Within r²SCAN, trigonal InCaIO6 (space group #163) is found to have a density of 5.16 g cm⁻³, an energy relative to competing phases of -38 meV per atom and an E_coh of 4.06 eV atom⁻¹.